First-principles data

crystal  symmetry  case  functional  V/N [A^3/atom]
Ir8Ni  I4/mmm  -  GFN1-xTB (tight binding)  15.2
WNiGa  Cmmm, orthorhombic  -  SG4  13.4
Ga3Al3N4P2  P3m1, trigonal  uniaxial strain ∥ [11-20]: -4.5%  PBEsol  13.2
Au5In2  Cccm  -  PBEsol  18.7